Calculated properties

Crystal & Space group & System & Method & Remark & Surface formation energy [J m-2] & observed \\
\hline
CaMg2 & P63/mmc & (10-10) surface, 10.8 Å film & r²SCAN & - & 0.70 & - \\
(010)-oriented HfTiVN$_{3}$ surface & Imm2, orthorhombic & 4.4 Å film & r²SCAN & doubtful: it includes the strain energy of another functional's geometry & 1.56 & - \\
(10$\bar{1}$0)-oriented 2H-indium(III) arsenide surface & - & 14.9 Å film & PET-OMAD-S+D3(BJ) (machine-learned potential) & - & 0.71 & InAs (F-43m): surface energy = 0.43 J/m² (single crystal, (110) face, indentation) \\
rock-salt YN & Fm-3m & (110) surface, 20.8 Å film & PBE & - & 2.14 & - \\
(001)-oriented sodium lanthanum oxide surface & I4$_{1}$/amd, tetragonal & 14.2 Å film & r2SCAN+rVV10 & doubtful: it includes the strain energy of another functional's geometry & 0.63 & - \\
(100)-oriented lithium calcium silicate surface & I$\bar{4}$2m, tetragonal & 12.6 Å film & revPBE & doubtful: it includes the strain energy of another functional's geometry & 0.82 & - \\
(100)-oriented ordered TiSi$_{0.5}$Ge$_{0.5}$ surface & Pmn2$_{1}$, orthorhombic & 5.5 Å film & PBEsol & - & 1.92 & - \\
PdPt & P4/nmm & (100) surface, 4.1 Å film & PET-OMAD-S (machine-learned potential) & - & 2.07 & - \\
(110)-oriented ThSi2-type barium digermanide surface & - & 5.0 Å film & PBEsol & - & 0.54 & - \\
(10$\bar{1}$0)-oriented trigonal iridium ditelluride surface & - & 13.6 Å film & PBE & - & 0.68 & - \\
Ga5P2As3 & R3m & (11-20) surface, 7.9 Å film & PBEsol & - & 0.73 & - \\
(100)-oriented CoAuSi$_{2}$ surface & Pmn2$_{1}$, orthorhombic & 7.0 Å film & r²SCAN & - & 1.41 & - \\